Calculations on a C atom (in CH3Al; bonded to 3 H and Al) of the adsorbed product of the step O-H* + O-AlMe2* → (O)2AlMe* + CH4 (earlier: AlMe3 monomer binds at O-H and loses Me as CH4) on a-InGaZnO4 functionalized with OH at 6.9 groups/nm² (coverage = 0.86/nm2) with HSE06 ΔSCF on r2SCAN+rVV10 geometries (remark: its lab check passed, but had no case like this; one small patch, and a learned potential made the glass; the surface is metastable, as it has a lower form; the product may have lower forms) yield a C 1s core-level binding energy (CLBE, from the surface's pre-adsorption vacuum level, aligned to one measured peak) of 287.92 eV. Calculations on CH2C(O)CHCO* dissociation into CH2C(CH)O* and CO* on Ru(0001) with RPBE//rev-vdW-DF2 yield an energy barrier for the surface reaction from the adsorbed initial state of 0.76 eV.